| compound | case | functional | remark | eigenvalue of A(²⁹Si) closest to zero [MHz] | ²⁹Si hyperfine parameter A_2 (principal values ordered by magnitude) [MHz] | largest-magnitude principal component of A(²⁹Si) [MHz] |
|---|---|---|---|---|---|---|
| diamond cubic Si | Fe_Si, charge -1, spin 5/2, about Td symmetry, nucleus: Si with 4 Si at 2.35 to 2.36 Å, 5.94 Å from the atom with the most spin, mean of 12 alike | DFT-HSE06 | the isotropic part lacks core polarization | -2.60 | -2.68 | -4.10 |